DFT results

TaNbCrRu [P4mm, tetragonal], (110)-oriented surface, 10.9-Å-thick slab by LDA (remark: doubtful: it includes the strain energy of another functional's geometry) → E_surf 3.1 J/m²
Hf4Te3Se [C2, monoclinic] by mBEEF → calculated band gap 0.0 eV